DFT results

amorphous InGaZnO_x (In/Ga/Zn molar ratio 10/1/1), Zn atom (bonded to 3 O; to 4 O without the defect; 3.50 Å from the defect) at interstitial H (charge -1; as H on metal; nearest metals In at 1.8 Å, In at 2.0 Å, Ga at 3.2 Å, In at 3.3 Å and Zn at 3.5 Å) by HSE06 on r²SCAN geometries (remark: such values missed their lab check; a learned potential made the glass; usually not the lowest form at this charge) -> quadrupole coupling C_Q of ⁶⁷Zn 44.1 MHz
solid MgCl<sub>2</sub> (space group R-3m), etch reaction MgCl2(s) + THF(g) → MgCl2(THF)(g) by HSE06-D3(BJ)//r²SCAN+rVV10 (remark: only r2SCAN+rVV10 has a lab check's verdict) -> overall reaction energy per atom removed 1.47 eV
SiO2 on Si0.75Ge0.25(001) strained to Si, Si atom (bonded to 1 H at 1.61 Å, 3 Si at 2.34 to 2.36 Å and 1 Ge at 2.61 Å; bonded to the added H; 4.4 Å into the Si0.75Ge0.25 from the interface) at interstitial H (charge -1; 3.4 Å into the Si0.75Ge0.25 from the interface) in a stack by HSE06 ΔSCF (remark: atoms' shifts narrowly missed their lab check; one small model of the interface; the alloy is an ordered stand-in; the frozen core made Si's shifts 12% too large in test molecules) -> core-level Si 2p binding-energy shift (relative to the same atom without the defect) -0.51 eV
MoO<sub>2</sub>(C<sub>2</sub>H<sub>5</sub>)Br* + H* → MoO<sub>2</sub>Br* + C<sub>2</sub>H<sub>6</sub>* step on the (110) surface of Mo by rev-vdW-DF2 (remark: the saddle is only one stage's, and another may be higher; DFT didn't follow the whole path) -> Mo-C distance in the transition state (breaking bond) 2.62 Å, C-H distance in the transition state (forming bond) 1.39 Å, magnitude of the transition state's imaginary frequency (rigid slab) 881 cm-1, net Bader charge on the adsorbate in the transition state -2.25 e, zero-point correction to the forward barrier -0.01 eV